crystal; space group; case; functional; energy cost of replacing a hole with a proton [eV]
Na3B5O8S; P2_1/c; point defect H_i; derived from the study of a defect (r2SCAN, against HSE06's band edges), and from the study of self-trapping (r2SCAN, with the carrier's self-interaction removed); 0.25
Bi7Ta3O18 (bismuth tantalum oxide); P1; -; derived from the study of a defect (r2SCAN, against HSE06's band edges), and from the study of self-trapping (r2SCAN, with the carrier's self-interaction removed); -1.05
CsBe4(BO3)3; Pnma; -; derived from the study of a defect (r2SCAN, against HSE06's band edges), and from the study of self-trapping (r2SCAN, with the carrier's self-interaction removed); -0.76
RbZn4(BO3)3; P2/c; -; derived from the study of a defect (r2SCAN, against HSE06's band edges), and from the study of self-trapping (r2SCAN, with the carrier's self-interaction removed); -1.07
CsNaTiO3 (cesium sodium titanium oxide); Cmcm; point defect H_i; derived from the study of a defect (r2SCAN, against HSE06's band edges), and from the study of self-trapping (r2SCAN, with the carrier's self-interaction removed); -0.99
InAlO3 (indium aluminum oxide); P6_3/mmc; point defect H_i; derived from the study of a defect (r2SCAN, against HSE06's band edges), and from the study of self-trapping (r2SCAN, with the carrier's self-interaction removed); -0.68
Ba2Y2O5; C2/m; -; derived from the study of a defect (r2SCAN, against HSE06's band edges), and from the study of self-trapping (r2SCAN, with the carrier's self-interaction removed); -1.13
tetragonal BaO2; I4/mmm; interstitial H; derived from the study of a defect (r2SCAN, against HSE06's band edges), and from the study of self-trapping (r2SCAN, with the carrier's self-interaction removed); 0.73